crystal	symmetry	case	method	shortest O-Co interatomic distance [Å]
Co	Fm-3m	Mn-O pair (Mn on Co's site and interstitial O), 108-site supercell, 3.09 Å apart, sharing 3 host neighbours, O beside 6 Co, parallel moments	r²SCAN	1.92